First-principles data

[TASK on r2SCAN+rVV10 geometries] a shorted capacitor of wurtzite Al0.67Sc0.33N (0001) between Mo(110) electrodes, 8 cation planes thick, ordered alloy with zigzag chains of the rarer cation, bcc Mo strained to fit the film, abrupt single-domain model, with Al in place of the metal of the electrode's first plane at its top interface, polarized away from the top interface (remark: not checked against measurements; an electrode reconstructed): out-of-plane internal field E_int in the film (positive if parallel to the polarization) = 4.4 MV/cm
[LAK on r2SCAN geometries] amorphous In-Ga-Zn-O (In:Ga:Zn = 3:2:1), Ga atom (with a share of the trapped electrons; neighbours O at 1.88, 1.90 and 1.94 Å; H at 1.96 Å; nearest metal In at 2.74 Å; 1.61 Å from the defect) at an O vacancy holding one H (charge -1; as H on metal; the missing O was bonded to 2 In and 2 Ga; nearest metals Ga at 1.6 Å, In at 2.1 Å, Ga at 2.2 Å, In at 2.8 Å and Zn at 3.4 Å) (remark: such values missed their lab check; a learned potential made the glass; it may ionize in a larger cell; metals trap two of the electrons, and in HSE06 such forms are almost never as stable as charge +1; the sign means little, as η is near 1): quadrupole interaction constant C_Q of the ⁷¹Ga nucleus = -22.3 MHz, quadrupolar asymmetry parameter η_Q = 0.84